Simulation summary

GGA-PBE gives the (110) surface of HfZrZn [I4mm] (6.8 Å film) an E_vac − EF of 4.17 eV.
LDA gives a sheet of ZrTe2 [P-3m1] (3 layers) an E_vac − EF of 5.17 eV.
LDA gives a CNTiZr(110) slab [P4/mmm, tetragonal] (film thickness 4.5 Å) an E_vac − EF of 3.21 eV.
GGA-PBEsol predicts that the (100) facet of titanium vanadium molybdenum nitride Ti2VMoN2 [Imm2, orthorhombic] (film thickness 6.0 Å) has an E_vac − EF of 3.70 eV.
GGA-PBE predicts that the (001) surface of Ti5Te4 [I4/m] (7.4 Å film) has an E_vac − EF of 4.04 eV.
GGA-PBEsol predicts that a PPbSY(110) slab [P4/mmm, tetragonal] (film thickness 8.6 Å) has an E_vac − EF of 3.26 eV.
optB86b-vdW gives a GeSiTi(110) slab [F222, orthorhombic] (film thickness 4.2 Å) (remark: doubtful) an E_vac − EF of 4.04 eV.
Measurements on the (111) surface of Ni (Fm-3m) find a work function of 5.2 eV ((111) face). PW91 predicts that the (111) surface of Ni [Fm-3m] (10.0 Å film) has an E_vac − EF of 5.10 eV.
Experiment gives LiCoO2 (R-3m) a work function of 4.36 eV (p-type). GGA-PBEsol gives the (11-20) surface of O2-LiCoO2 [P63mc] (4.2 Å film) an E_vac − EF of 4.56 eV.
GGA-PBEsol gives a Ge2MoSi4W2(100) slab [Fmm2, orthorhombic] (film thickness 4.6 Å) an E_vac − EF of 4.72 eV.
BLYP predicts that the (10-10) surface of RuNi2Si6 [P-3m1] (6.7 Å film) has an E_vac − EF of 4.30 eV.
GGA-PBEsol predicts that the (010) facet of TiNbMo2 intermetallic [Imm2, orthorhombic] (film thickness 4.4 Å) has an E_vac − EF of 4.43 eV.